Relaxed structures from a DFT study of interstitial Mo in Mg3CdTe4 (P-43m)

They can include metastable forms and reference structures, such as a clean host or a free molecule. Learned potentials proposed many of the starting structures, and made any amorphous part.

A periodic cell (Cd6Mg18MoTe24, charge -1, atomic moments summing to 2.5 μB), relaxed in r2SCAN+rVV10 with forces of up to 0.13 eV/Å left:
49
Lattice="6.4584 -6.4584 6.4584 6.4584 -6.4584 -6.4584 6.4584 12.9167 0" pbc="T T T"
Te 11.516 5.025 -5.007
Te 8.165 1.852 -4.696
Te 8.167 -4.715 -4.464
Mg 12.773 -3.172 -3.298
Mg 9.642 -0.046 -3.273
Mg 12.808 3.302 -3.271
Mg 9.784 6.364 -3.321
Mg 9.678 -6.633 -3.146
Mg 6.342 -3.196 -3.122
Mg 6.393 3.318 -3.148
Te 17.333 1.789 -1.804
Te 8.285 10.942 -1.805
Te 11.117 -4.711 -1.687
Te 4.763 1.609 -1.665
Te 11.22 1.623 -1.663
Te 14.433 -1.718 -1.592
Te 7.978 -1.529 -1.593
Te 8.095 4.877 -1.611
Te 11.213 8.045 -1.582
Te 14.461 4.772 -1.538
Mg 2.939 3.046 -0.123
Mo 12.813 -10.236 0.031
Mg 9.551 -3.166 0
Cd 12.827 -0.009 -0.014
Mg 9.628 3.198 0
Cd 6.384 6.46 0.011
Cd 12.866 6.454 0.021
Cd 12.891 -5.974 0.052
Mg 16.24 -3.072 0.092
Cd 6.341 0.037 0.087
Mg 16.069 3.219 0.146
Mg 9.72 9.598 0.167
Te 11.433 -8.027 1.493
Te 4.674 4.773 1.493
Te 8.102 -4.884 1.649
Te 4.911 -1.728 1.746
Te 11.166 -1.615 1.679
Te 14.487 1.525 1.669
Te 8.021 1.659 1.68
Te 11.24 4.777 1.659
Te 7.99 8.049 1.689
Mg 9.72 -6.568 3.18
Mg 12.819 3.097 3.222
Mg 9.546 6.322 3.233
Mg 9.54 -0.029 3.311
Mg 6.589 -3.423 3.471
Te 11.161 1.624 4.868
Te 7.865 -1.482 5.024
Cd 7.069 -6.236 5.785

A periodic cell (Cd6Mg18MoTe24, charge -1, atomic moments summing to 0.9 μB), relaxed in r2SCAN+rVV10:
49
Lattice="6.4584 -6.4584 6.4584 6.4584 -6.4584 -6.4584 6.4584 12.9167 0" pbc="T T T"
Cd 12.971 6.344 -6.359
Te 8.208 -4.942 -4.827
Te 8.21 1.633 -4.844
Te 11.268 4.698 -4.825
Mo 13.19 -0.228 -4.002
Mg 10.302 0.267 -3.453
Mg 12.707 2.699 -3.373
Mg 6.65 -3.235 -3.26
Mg 9.732 -6.646 -3.222
Mg 6.637 3.262 -3.169
Mg 9.681 6.319 -3.164
Te 4.957 -4.878 -1.767
Te 8.334 -1.547 -1.827
Te 14.479 4.608 -1.783
Te 1.69 -1.65 -1.668
Te 14.35 -1.487 -1.664
Te 4.935 1.539 -1.749
Te 11.295 -5.031 -1.543
Te 7.827 5.119 -1.487
Te 11.01 1.906 -1.318
Mg 3.411 -3.237 -0.172
Cd 6.585 -6.529 -0.145
Mg 9.719 -3.227 -0.1
Mg 16.042 -3.129 -0.099
Cd 6.593 -0.128 -0.147
Mg 3.277 3.043 -0.133
Mg 16.149 3.196 -0.07
Cd 13.014 -6.547 0.097
Cd 12.721 0.183 0.064
Cd 5.787 7.169 0.148
Mg 9.359 3.57 0.209
Te 8.144 -4.858 1.549
Te 11.331 -8.208 1.627
Te 4.946 -1.688 1.563
Te 11.347 -1.741 1.623
Te 8.063 1.53 1.622
Te 14.642 1.564 1.623
Te 11.391 4.891 1.608
Te 4.79 4.389 1.73
Te 8.525 8.206 1.719
Mg 9.743 -6.498 3.138
Mg 9.676 -0.135 3.128
Mg 13.03 3.249 3.107
Mg 6.49 -3.334 3.198
Mg 6.479 2.982 3.321
Mg 9.84 6.405 3.28
Te 11.018 1.899 4.46
Te 8.129 -1.72 4.818
Te 4.943 -4.898 4.914

A periodic cell (Cd6Mg18MoTe24, charge -1, atomic moments summing to 3.8 μB), relaxed in r2SCAN+rVV10:
49
Lattice="6.4584 -6.4584 6.4584 6.4584 -6.4584 -6.4584 6.4584 12.9167 0" pbc="T T T"
Cd 12.97 6.337 -6.381
Te 8.182 -4.951 -4.828
Te 8.122 1.665 -4.845
Te 11.217 4.782 -4.836
Te 11.152 -2.031 -4.726
Mg 6.586 -3.281 -3.278
Mg 9.927 0.076 -3.342
Mg 12.83 2.975 -3.348
Mg 9.746 -6.601 -3.221
Mg 6.609 3.296 -3.129
Mg 9.635 6.324 -3.113
Te 14.407 -1.494 -1.815
Te 4.939 -4.896 -1.739
Te 1.691 -1.673 -1.662
Te 8.223 -1.625 -1.748
Te 4.911 1.544 -1.744
Te 14.537 4.674 -1.721
Te 11.313 -4.984 -1.574
Te 11.179 1.731 -1.48
Te 7.872 5.054 -1.387
Mg 15.992 -3.091 -0.154
Cd 6.585 -6.494 -0.093
Mg 3.424 -3.229 -0.142
Mg 9.754 -3.236 -0.063
Cd 6.542 -0.077 -0.1
Mg 3.246 3.034 -0.126
Mg 16.17 3.155 -0.054
Cd 12.859 0.066 0.027
Cd 12.986 -6.537 0.08
Mg 9.543 3.406 0.085
Cd 5.211 7.717 0.897
Mo 7.163 5.789 1.521
Te 11.317 -8.204 1.62
Te 8.164 -4.841 1.58
Te 4.94 -1.669 1.588
Te 11.364 -1.716 1.627
Te 8.116 1.531 1.585
Te 14.645 1.547 1.633
Te 11.426 4.832 1.58
Te 8.515 8.254 1.743
Mg 9.732 -6.516 3.158
Mg 6.524 -3.285 3.21
Mg 9.728 -0.083 3.163
Mg 6.478 3.002 3.244
Mg 13.009 3.189 3.154
Mg 9.911 6.427 3.237
Te 11.105 1.822 4.578
Te 8.146 -1.684 4.823
Te 4.975 -4.879 4.889

A periodic cell (Cd6Mg18MoTe24, charge +2, atomic moments summing to 3.4 μB), relaxed in r2SCAN+rVV10 with forces of up to 0.13 eV/Å left:
49
Lattice="6.4584 -6.4584 6.4584 6.4584 -6.4584 -6.4584 6.4584 12.9167 0" pbc="T T T"
Te 11.373 4.736 -4.861
Te 7.999 -4.851 -4.827
Te 11.264 -1.607 -4.776
Mg 6.37 -3.161 -3.322
Mg 9.706 6.271 -3.269
Mg 9.629 -6.433 -3.191
Mg 9.633 0.024 -3.243
Mg 12.945 3.166 -3.181
Mg 6.494 3.298 -3.201
Te 11.116 8.193 -1.811
Te 11.224 -4.764 -1.69
Te 14.619 -1.679 -1.703
Te 7.983 -1.604 -1.69
Te 11.301 1.575 -1.652
Te 4.892 1.801 -1.485
Te 8.156 4.797 -1.539
Te 14.526 4.827 -1.424
Cd 6.335 -6.084 -0.19
Cd 12.815 -6.37 -0.051
Mg 3.165 -3.16 -0.08
Mg 9.682 -3.123 -0.091
Cd 12.884 -0.154 -0.093
Mg 16.119 -3.272 0.016
Mg 16.155 2.957 -0.009
Mg 9.779 3.16 0.002
Cd 6.487 0.036 0.05
Mg 3.159 3.293 0.096
Cd 6.479 6.429 0.061
Te 11.011 -8.001 1.592
Mo 8.017 -7.843 1.584
Te 14.468 -4.826 1.637
Te 8.08 -4.705 1.623
Te 4.719 -1.571 1.584
Te 14.535 1.422 1.611
Te 11.517 4.835 1.591
Te 8.147 8.122 1.614
Te 11.25 -1.653 1.652
Te 8.157 1.635 1.662
Mg 6.377 -3.104 3.198
Mg 12.861 2.926 3.229
Mg 6.47 3.225 3.187
Mg 9.728 6.431 3.171
Mg 9.644 -0.059 3.274
Mg 9.803 -6.139 3.373
Te 8.038 -8.038 4.559
Te 4.849 -4.84 4.729
Te 7.995 -1.631 4.885
Te 11.241 1.535 4.894
Cd 12.869 6.455 6.393

A periodic cell (Cd6Mg18MoTe24, charge +2, atomic moments summing to 3.2 μB), relaxed in r2SCAN+rVV10 with forces of up to 0.17 eV/Å left:
49
Lattice="6.4584 -6.4584 6.4584 6.4584 -6.4584 -6.4584 6.4584 12.9167 0" pbc="T T T"
Cd 12.882 6.436 -6.418
Te 8.074 -4.811 -4.849
Te 11.267 -1.651 -4.84
Te 8.151 1.595 -4.825
Te 11.284 4.824 -4.764
Mg 9.611 -6.421 -3.207
Mg 6.481 -3.257 -3.209
Mg 12.867 -3.206 -3.206
Mg 9.729 -0.03 -3.208
Mg 6.628 3.228 -3.213
Mg 12.904 3.214 -3.194
Mg 9.729 6.466 -3.173
Te 4.901 1.575 -1.654
Te 4.836 -4.783 -1.579
Te 11.239 -4.814 -1.626
Te 8.127 -1.668 -1.626
Te 14.536 -1.688 -1.594
Te 11.265 1.617 -1.588
Te 17.691 1.598 -1.576
Te 8.131 4.844 -1.589
Te 14.557 4.811 -1.601
Te 8.065 11.276 -1.579
Cd 13.108 0.162 -0.085
Cd 12.715 6.254 -0.1
Mg 9.688 -3.242 0.025
Mg 16.187 -3.213 0.038
Mg 3.216 3.227 0.019
Mg 9.691 3.231 0.032
Mg 16.126 3.213 0.039
Cd 6.47 6.447 0.033
Mg 9.628 9.66 0.04
Cd 12.763 -6.323 0.139
Cd 6.602 -0.192 0.155
Te 8.04 1.674 1.641
Te 11.295 -8.134 1.658
Te 7.997 -4.885 1.692
Te 4.732 -1.605 1.651
Te 11.34 -1.571 1.703
Te 14.579 1.653 1.731
Te 11.235 4.791 1.73
Te 8.067 8.077 1.682
Mo 9.685 -3.26 3.243
Mg 9.673 -6.587 3.262
Mg 6.268 -3.24 3.255
Mg 9.681 0.156 3.252
Mg 12.913 3.228 3.285
Mg 9.634 6.453 3.277
Te 8.012 -1.573 4.784
Te 11.302 1.64 4.88

A periodic cell (Cd6Mg18MoTe24, charge +1, atomic moments summing to 3.9 μB), relaxed in r2SCAN+rVV10 with forces of up to 0.11 eV/Å left:
49
Lattice="6.4584 -6.4584 6.4584 6.4584 -6.4584 -6.4584 6.4584 12.9167 0" pbc="T T T"
Te 11.337 4.912 -4.939
Te 8.11 -4.794 -4.823
Te 11.271 -1.638 -4.833
Mg 9.693 -6.455 -3.253
Mg 12.942 3.266 -3.254
Mg 6.459 -3.212 -3.243
Mg 9.684 -0.018 -3.237
Mo 9.711 3.244 -3.234
Mg 9.704 6.504 -3.242
Te 8.092 -8.07 -1.657
Te 4.838 -4.812 -1.651
Te 11.269 -4.791 -1.673
Te 8.088 -1.618 -1.651
Te 14.562 -1.633 -1.689
Te 4.822 1.641 -1.65
Te 11.37 1.569 -1.591
Te 8.026 4.909 -1.592
Cd 12.79 -6.573 -0.147
Mg 16.142 -3.226 -0.069
Mg 9.68 -9.664 -0.028
Cd 6.472 -6.437 -0.024
Mg 3.253 -3.208 -0.029
Mg 9.667 -3.225 -0.025
Cd 6.449 0.005 -0.026
Mg 3.232 3.236 -0.026
Mg 9.698 3.237 0
Cd 13.052 -0.124 0.114
Cd 6.343 6.598 0.109
Te 14.492 -4.876 1.546
Te 11.264 -8.093 1.634
Te 8.09 -4.811 1.616
Te 4.824 -1.616 1.61
Te 11.266 -1.649 1.625
Te 8.093 1.639 1.591
Te 14.565 1.667 1.63
Te 11.285 4.848 1.596
Te 8.116 8.134 1.624
Mg 9.685 -6.431 3.203
Mg 6.456 -3.211 3.187
Mg 12.891 -3.231 3.222
Mg 9.674 0.012 3.189
Mg 6.468 3.222 3.188
Mg 12.9 3.259 3.195
Mg 9.703 6.472 3.196
Te 8.11 -8.101 4.779
Te 4.807 -4.788 4.787
Te 8.111 -1.638 4.785
Te 11.273 1.645 4.774
Cd 6.598 -6.312 6.301

A periodic cell (Cd6Mg18MoTe24, charge +1, atomic moments summing to 3.9 μB), relaxed in r2SCAN+rVV10 with forces of up to 0.22 eV/Å left:
49
Lattice="6.4584 -6.4584 6.4584 6.4584 -6.4584 -6.4584 6.4584 12.9167 0" pbc="T T T"
Te 8.152 -4.844 -4.784
Te 11.3 -1.679 -4.78
Te 8.18 1.593 -4.803
Te 11.362 4.781 -4.784
Mg 9.746 -6.48 -3.212
Mg 6.495 -3.284 -3.202
Mg 9.731 -0.048 -3.175
Mg 6.469 3.075 -3.215
Mg 12.988 3.178 -3.2
Mg 9.789 6.374 -3.157
Te 8.138 -8.106 -1.628
Te 4.874 -4.869 -1.59
Te 11.358 -4.867 -1.61
Te 1.679 -1.669 -1.588
Te 8.107 -1.66 -1.609
Te 14.615 -1.66 -1.621
Te 4.842 1.566 -1.587
Te 11.352 1.59 -1.598
Te 8.1 4.732 -1.587
Mg 9.895 -9.584 -0.117
Mg 9.677 -3.319 -0.067
Cd 6.536 -6.471 0.027
Cd 12.993 -6.489 0.028
Mg 3.285 -3.264 0.021
Cd 6.484 -0.051 0.049
Cd 13.04 0.01 0.004
Mg 3.266 3.192 0.021
Mg 16.169 -3.194 0.073
Cd 0.076 -0.022 0.058
Mg 9.796 3.145 0.074
Cd 6.49 6.423 0.119
Te 11.288 -1.719 1.646
Te 14.799 1.72 1.618
Te 11.346 4.805 1.644
Te 11.363 -8.098 1.676
Te 8.165 -4.855 1.661
Te 4.863 -1.68 1.672
Te 8.128 1.607 1.657
Te 8.161 8.055 1.663
Mo 13.062 0.067 3.072
Mg 6.521 -3.265 3.231
Mg 13.009 3.255 3.22
Mg 9.72 -6.509 3.261
Mg 9.668 -0.037 3.256
Mg 6.503 3.205 3.256
Mg 9.76 6.43 3.253
Te 4.922 -4.882 4.832
Te 8.136 -1.679 4.848
Te 11.326 1.616 4.854

A periodic cell (Cd6Mg18MoTe24, charge -1, atomic moments summing to 3.8 μB), relaxed in r2SCAN+rVV10:
49
Lattice="6.4584 -6.4584 6.4584 6.4584 -6.4584 -6.4584 6.4584 12.9167 0" pbc="T T T"
Cd 11.632 1.307 -5.415
Te 8.162 -4.93 -4.833
Te 8.112 1.613 -4.845
Te 11.255 4.798 -4.837
Te 11.188 -2.007 -4.734
Mg 6.575 -3.268 -3.272
Mg 9.898 0.036 -3.307
Mg 12.876 3.05 -3.294
Mg 9.746 -6.558 -3.23
Mg 6.561 3.237 -3.188
Mg 9.678 6.381 -3.172
Te 4.932 -4.873 -1.719
Te 1.681 -1.674 -1.665
Te 8.204 -1.633 -1.717
Te 14.462 -1.556 -1.682
Te 4.895 1.538 -1.723
Te 14.556 4.726 -1.695
Te 11.325 -4.956 -1.59
Te 11.238 1.684 -1.49
Te 7.962 4.959 -1.538
Cd 6.554 -6.484 -0.063
Mg 9.746 -3.254 -0.057
Mg 3.402 -3.221 -0.117
Mg 16.063 -3.171 -0.11
Cd 6.543 -0.056 -0.068
Mg 3.248 3.056 -0.107
Mg 16.175 3.163 -0.056
Cd 12.967 -6.551 0.049
Mg 9.589 3.354 0.03
Cd 6.508 12.825 0.04
Cd 12.881 0.037 0.07
Mo 7.173 5.779 1.19
Te 11.313 -8.199 1.62
Te 8.156 -4.846 1.594
Te 4.928 -1.656 1.599
Te 11.327 -1.717 1.633
Te 8.123 1.566 1.596
Te 14.633 1.592 1.634
Te 11.373 4.84 1.583
Te 8.469 8.232 1.73
Mg 9.726 -6.521 3.167
Mg 6.509 -3.284 3.21
Mg 9.719 -0.059 3.178
Mg 12.966 3.208 3.159
Mg 6.515 3.072 3.27
Mg 9.816 6.399 3.257
Te 11.178 1.746 4.618
Te 8.14 -1.69 4.814
Te 4.938 -4.882 4.86

A periodic cell (Cd6Mg18MoTe24, charge -1, atomic moments summing to 3.8 μB), relaxed in r2SCAN+rVV10:
49
Lattice="6.4584 -6.4584 6.4584 6.4584 -6.4584 -6.4584 6.4584 12.9167 0" pbc="T T T"
Cd 6.433 -6.362 -6.38
Te 8.09 -4.704 -4.823
Te 11.22 -1.564 -4.818
Te 8.162 1.686 -4.821
Te 11.281 4.838 -4.834
Mg 9.676 -6.392 -3.287
Mg 6.354 -3.186 -3.258
Mg 9.44 6.402 -3.345
Mg 12.806 3.206 -3.151
Mg 9.747 0.116 -3.138
Te 14.716 -1.789 -1.854
Te 8.04 -7.996 -1.73
Te 11.265 -4.784 -1.652
Te 8.02 -1.578 -1.726
Te 4.846 1.74 -1.688
Te 11.173 8.082 -1.733
Te 11.26 -11.222 -1.625
Te 1.619 -1.477 -1.572
Te 11.492 1.452 -1.455
Te 8.19 4.746 -1.477
Mg 9.698 -9.49 -0.108
Cd 6.396 -6.385 -0.088
Mg 16.296 -3.312 -0.115
Mg 9.546 -3.223 -0.115
Cd 6.389 0.017 -0.068
Mg 9.651 9.707 -0.059
Mg 3.231 3.303 -0.046
Cd 12.908 -6.354 0.062
Mg 9.844 3.079 0.065
Cd 6.545 6.411 0.067
Cd 14.197 -1.288 0.969
Mo 12.239 0.701 1.37
Te 11.239 -7.967 1.634
Te 8.009 -4.788 1.592
Te 4.782 -1.614 1.591
Te 8.008 1.62 1.587
Te 11.271 4.929 1.595
Te 8.053 8.192 1.646
Te 14.679 2.061 1.742
Te 10.928 -1.773 1.752
Mg 9.647 -6.337 3.23
Mg 6.425 -3.174 3.214
Mg 12.988 -3.035 3.178
Mg 6.414 3.256 3.157
Mg 9.669 6.543 3.189
Mg 9.554 0.062 3.265
Mg 12.881 3.441 3.273
Te 11.429 1.537 4.742
Te 7.994 -1.577 4.872

A periodic cell (Cd6Mg18MoTe24, charge +2, atomic moments summing to 3.2 μB), relaxed in r2SCAN+rVV10 with forces of up to 0.17 eV/Å left:
49
Lattice="6.4584 -6.4584 6.4584 6.4584 -6.4584 -6.4584 6.4584 12.9167 0" pbc="T T T"
Te 8.017 -4.886 -4.796
Te 11.343 -1.558 -4.79
Te 11.248 4.801 -4.769
Mg 9.69 -6.605 -3.24
Mg 6.287 -3.242 -3.233
Mo 9.693 -3.234 -3.242
Mg 9.686 0.157 -3.229
Mg 12.914 3.232 -3.209
Mg 9.647 6.454 -3.216
Te 11.356 -4.884 -1.693
Te 8.015 -1.57 -1.693
Te 4.789 1.656 -1.654
Te 11.298 -11.241 -1.62
Te 1.653 -1.643 -1.631
Te 14.589 -1.604 -1.616
Te 11.305 1.648 -1.606
Te 8.085 4.78 -1.626
Te 14.534 4.815 -1.616
Te 11.246 8.057 -1.611
Cd 6.656 6.638 -0.129
Mg 9.69 -3.227 -0.005
Mg 16.154 -3.217 0.003
Cd 12.939 0.009 0.005
Mg 3.236 3.228 -0.008
Mg 16.097 3.2 0.004
Mg 9.735 3.259 0.01
Cd 12.904 6.445 0.006
Mg 9.68 9.67 0.004
Cd 13.069 -6.634 0.126
Cd 6.325 0.156 0.11
Te 11.21 -8.071 1.614
Te 8.096 -4.814 1.585
Te 14.51 -4.775 1.617
Te 4.86 -1.679 1.612
Te 11.278 -1.635 1.585
Te 8.157 1.618 1.615
Te 14.537 1.627 1.658
Te 11.297 4.835 1.659
Te 8.126 8.117 1.697
Mg 9.638 -6.43 3.221
Mg 6.495 -3.258 3.219
Mg 12.872 -3.195 3.222
Mg 9.733 -0.02 3.217
Mg 6.622 3.244 3.221
Mg 12.912 3.226 3.235
Mg 9.731 6.465 3.248
Te 8.133 -1.656 4.801
Te 11.267 1.632 4.835
Cd 12.736 6.275 6.328

A periodic cell (Cd12Mg36MoTe48, charge +2, atomic moments summing to 3.4 μB), relaxed in r2SCAN+rVV10:
97
Lattice="6.4584 12.9167 6.4584 6.4584 6.4584 -12.9167 -6.4584 12.9167 -6.4584" pbc="T T T"
Te 1.557 20.998 -17.789
Mg 2.927 19.283 -16.049
Te 4.766 14.641 -14.601
Te 1.492 17.651 -14.463
Mg 3.249 22.609 -13.026
Cd 6.386 13.025 -12.945
Mg 3.183 16.126 -12.865
Cd 6.477 25.898 -12.895
Cd -0.062 19.384 -12.844
Te 4.81 11.3 -11.354
Te 1.715 20.992 -11.352
Te 4.84 24.166 -11.369
Te 4.863 17.737 -11.35
Te 1.557 14.544 -11.245
Te -1.673 17.72 -11.227
Mg 3.263 12.945 -9.754
Mg 6.516 16.124 -9.758
Mg 6.38 9.707 -9.709
Mg 3.297 19.374 -9.728
Mg 0.081 22.569 -9.714
Mg 6.448 22.595 -9.72
Mg 3.235 25.773 -9.736
Mg 6.389 29.018 -9.716
Mg -3.225 12.885 -9.627
Mg -0.011 16.173 -9.625
Te 1.744 11.203 -8.194
Te 4.873 14.543 -8.157
Te 4.824 8.056 -8.112
Te 8.071 11.252 -8.146
Te 1.722 17.705 -8.125
Te 8.105 17.723 -8.146
Te 4.839 21.007 -8.101
Te 1.669 24.166 -8.097
Te 8.062 24.214 -8.125
Te 4.779 27.431 -8.12
Te -1.635 14.548 -7.862
Mg -3.51 16.277 -6.581
Cd 0.015 6.468 -6.471
Mg 3.283 9.656 -6.454
Mg -3.247 9.766 -6.487
Cd 0.369 12.862 -6.537
Cd 6.49 12.933 -6.482
Mg 9.691 16.106 -6.533
Mg 3.382 16.179 -6.496
Cd 0.081 19.329 -6.532
Cd 12.794 19.345 -6.527
Cd 6.502 19.37 -6.504
Mg 9.654 22.613 -6.504
Cd 6.428 25.83 -6.483
Mg 3.237 29.048 -6.466
Mg 3.244 22.583 -6.447
Te 4.903 11.241 -4.861
Mo -1.642 14.516 -4.887
Te 8.127 14.536 -4.852
Te -1.583 17.495 -4.886
Te 11.243 17.705 -4.856
Te 1.586 8.174 -4.839
Te -1.641 11.542 -4.848
Te 1.825 14.563 -4.81
Te 4.894 17.767 -4.814
Te 1.638 20.956 -4.831
Te 8.111 21.004 -4.849
Te 4.814 24.213 -4.802
Mg 3.205 6.531 -3.274
Mg -3.208 19.274 -3.262
Mg 9.673 19.354 -3.253
Mg -0.007 22.575 -3.278
Mg 6.449 22.575 -3.285
Mg -0.015 9.778 -3.225
Mg 3.397 12.873 -3.208
Mg 6.517 16.139 -3.242
Mg 0.298 16.226 -3.166
Mg 3.318 19.419 -3.229
Te -1.601 14.52 -1.91
Te 1.506 4.945 -1.746
Te 4.879 8.051 -1.66
Te 1.716 11.268 -1.679
Te -1.629 20.949 -1.708
Te 1.582 24.199 -1.651
Te 4.913 14.55 -1.619
Te 8.11 17.745 -1.622
Te 1.752 17.833 -1.566
Te 4.845 21.083 -1.598
Cd 0.057 12.869 -0.082
Mg 3.297 9.66 -0.021
Cd 6.547 12.908 0.018
Mg 3.294 16.12 0.001
Te 1.709 8.04 1.594
Te 4.852 11.285 1.601
Te 1.604 14.554 1.561
Te 4.829 17.765 1.615
Te 1.673 21.071 1.631
Te 8.157 14.545 1.682
Mg 3.206 12.902 3.16
Mg 6.424 16.123 3.172
Mg 3.22 19.374 3.211
Te 4.772 14.561 4.764

A periodic cell (Cd12Mg36MoTe48, atomic moments summing to 3.2 μB), relaxed in r2SCAN+rVV10:
97
Lattice="6.4584 12.9167 6.4584 6.4584 6.4584 -12.9167 -6.4584 12.9167 -6.4584" pbc="T T T"
Te 1.874 21.259 -17.491
Mg 0.017 16.167 -16.177
Mg 3.219 25.815 -16.133
Mg 3.294 19.393 -16.04
Te 4.816 14.551 -14.548
Te 1.645 17.738 -14.544
Te 4.802 27.454 -14.53
Cd 0.061 12.921 -12.972
Mg 3.235 16.148 -12.902
Cd 0.012 19.37 -12.907
Cd 6.502 19.369 -12.867
Mg 3.231 22.608 -12.915
Cd 6.465 32.236 -12.883
Te 4.812 11.285 -11.303
Te 1.64 14.552 -11.275
Te -1.636 17.734 -11.28
Te 4.835 17.729 -11.273
Te 1.641 21.009 -11.278
Te 4.828 24.201 -11.283
Mg 3.239 12.918 -9.691
Mg 6.465 16.138 -9.678
Mg 0.006 16.151 -9.7
Mg 3.233 19.364 -9.693
Mg 9.694 19.38 -9.665
Mg 0.006 22.609 -9.689
Mg 6.459 22.601 -9.691
Mg 3.244 25.833 -9.681
Mg 6.379 9.717 -9.642
Te 4.801 8.064 -8.08
Te 1.647 11.273 -8.102
Te 8.073 11.283 -8.073
Te -1.656 14.527 -8.072
Te 4.82 14.55 -8.09
Te 1.636 17.727 -8.102
Te 8.094 17.729 -8.092
Te 4.825 20.999 -8.103
Te 11.276 20.984 -8.076
Te 1.645 24.196 -8.094
Te 8.128 24.185 -8.127
Te 4.863 27.469 -8.115
Cd 0.069 12.925 -6.456
Mg 3.241 16.153 -6.458
Cd 0.044 19.413 -6.477
Cd 6.468 19.375 -6.466
Mg 3.248 22.606 -6.464
Mg 9.695 22.582 -6.483
Mg 3.258 29.036 -6.471
Cd 0.048 6.401 -6.443
Mg 3.231 9.681 -6.449
Mo -3.745 12.872 -6.438
Cd 6.453 12.923 -6.444
Mg 9.664 16.134 -6.438
Mg -3.165 16.256 -6.43
Te 4.921 24.184 -4.897
Te 1.637 8.092 -4.815
Te -1.631 11.299 -4.837
Te 4.818 11.279 -4.82
Te 8.084 14.535 -4.805
Te 1.648 14.566 -4.807
Te 4.832 17.744 -4.827
Te 11.229 17.708 -4.805
Te -1.555 17.807 -4.808
Te 1.659 21.021 -4.83
Te 8.114 20.997 -4.833
Mg -0.08 22.552 -3.275
Mg 3.306 25.8 -3.349
Mg 3.234 6.459 -3.226
Mg 0.016 9.665 -3.203
Mg 3.239 12.913 -3.22
Mg 6.456 16.142 -3.231
Mg 0.016 16.163 -3.206
Mg 9.673 19.345 -3.23
Mg 3.241 19.382 -3.23
Mg 6.483 22.585 -3.247
Te 1.889 23.933 -1.908
Te 1.643 4.822 -1.634
Te 4.828 8.1 -1.644
Te 1.637 11.279 -1.633
Te -1.56 14.564 -1.568
Te 4.825 14.552 -1.631
Te 8.114 17.697 -1.632
Te 1.66 17.753 -1.62
Te 4.917 20.941 -1.644
Cd 0.011 6.463 0
Mg 3.228 9.678 -0.004
Cd 6.47 12.916 -0.006
Mg 3.249 16.152 0.014
Cd 0.014 19.379 0.009
Mg 3.309 22.5 -0.028
Te 1.643 8.088 1.641
Te 4.809 11.294 1.618
Te 8.114 14.542 1.629
Te 1.664 21.011 1.632
Te 1.663 14.562 1.655
Te 4.865 17.712 1.657
Mg 3.256 19.359 3.211
Mg 6.47 16.092 3.268

A periodic cell (Cd12Mg36MoTe48, charge -1, atomic moments summing to 3.8 μB), relaxed in r2SCAN+rVV10:
97
Lattice="6.4584 12.9167 6.4584 6.4584 6.4584 -12.9167 -6.4584 12.9167 -6.4584" pbc="T T T"
Te 1.608 21.013 -17.716
Mg 3.21 12.929 -16.138
Mg -0.021 16.183 -16.133
Mg 3.223 19.391 -16.128
Te 4.789 14.578 -14.565
Te 1.615 17.769 -14.533
Te 4.777 27.509 -14.392
Cd 6.413 6.494 -12.885
Cd 6.363 12.917 -12.901
Cd -0.002 12.954 -12.921
Mg 3.226 16.178 -12.904
Cd -0.006 19.406 -12.877
Mg 3.237 22.605 -12.925
Cd 6.433 25.865 -12.834
Te 1.652 14.547 -11.291
Te 7.939 14.567 -11.27
Te -1.637 17.741 -11.277
Te 4.821 17.787 -11.295
Te 1.638 21.054 -11.276
Te 8.058 21.058 -11.278
Te 4.781 24.207 -11.25
Te 4.777 11.262 -11.248
Te 8.094 27.511 -11.249
Mg -0.035 9.728 -9.665
Mg 6.449 9.7 -9.662
Mg -3.255 12.937 -9.676
Mg 3.222 12.931 -9.653
Mg 0.003 16.132 -9.701
Mg 6.384 16.18 -9.657
Mg 3.223 19.408 -9.695
Mg 9.641 19.44 -9.67
Mg 6.42 22.622 -9.674
Mg 3.186 25.848 -9.669
Mg 3.194 6.506 -9.648
Mg 9.635 12.96 -9.649
Te 1.723 17.66 -8.209
Te 4.806 8.119 -8.062
Te 1.613 11.303 -8.062
Te 8.071 11.291 -8.059
Te -1.654 14.568 -8.096
Te 8.057 17.775 -8.08
Te 4.79 21.047 -8.079
Te 11.252 21.051 -8.072
Te 1.588 24.247 -8.062
Te 8.071 24.21 -8.093
Te 4.805 27.487 -8.102
Te 4.813 14.549 -8.049
Mg 3.231 3.263 -6.461
Mg -3.266 16.144 -6.457
Cd -0.012 6.501 -6.424
Mg -3.244 9.725 -6.447
Mg 3.211 9.709 -6.425
Cd 6.444 12.917 -6.424
Cd -0.022 12.961 -6.439
Mg 3.202 16.168 -6.448
Mg 9.617 16.201 -6.382
Mo 0.229 19.16 -6.369
Cd 6.41 19.408 -6.448
Mg 9.641 22.615 -6.436
Mg 3.214 22.661 -6.444
Cd -1.499 20.874 -4.915
Te 1.639 8.098 -4.789
Te -1.637 11.3 -4.805
Te 4.815 11.288 -4.794
Te 1.627 14.567 -4.801
Te 8.041 14.578 -4.776
Te -1.702 17.658 -4.789
Te 4.787 17.776 -4.813
Te 11.241 17.789 -4.78
Te 8.047 21.032 -4.798
Te 1.717 21.09 -4.773
Te 4.823 24.255 -4.819
Mg -0.018 3.267 -3.205
Mg 3.253 6.466 -3.192
Mg 0.003 9.702 -3.212
Mg 6.438 9.684 -3.192
Mg 3.215 12.924 -3.221
Mg -0.011 16.175 -3.226
Mg 6.415 16.201 -3.218
Mg 3.204 19.409 -3.208
Mg -0.059 22.662 -3.185
Te 4.9 8.023 -1.65
Te 1.6 4.857 -1.609
Te 1.654 11.275 -1.619
Te -1.624 14.552 -1.626
Te 4.772 14.616 -1.646
Te 1.587 17.796 -1.607
Te 8.064 17.768 -1.613
Te 4.812 21.038 -1.604
Te 1.603 24.248 -1.597
Mg 3.251 9.664 0.021
Cd 0.021 12.92 -0.009
Cd 6.441 13.04 0.005
Mg 3.186 16.192 0.002
Te 4.806 11.441 1.633
Te 4.803 17.759 1.642
Te 8.101 14.617 1.658
